compound, space group, theory, spin polarisation of current [%]
Cu3NbO16P4, "Pm, monoclinic", r²SCAN, 100